Calculated properties

r2SCAN meta-GGA predicts that the copper magnesium oxide Cu2MgO4 (space group P-1) has an E_f of -1.2 eV per atom.
r2SCAN meta-GGA predicts that Zr5Al3 (space group I4/mcm) has a calculated band-gap energy of 0.0 eV.
r2SCAN+rVV10 gives Zr5S9F2 (space group C2/m) a volume per atom of 23 A^3/atom.
r2SCAN+U gives Co(SO4)F (space group C2/c) a net magnetization of 0.0 μB/atom.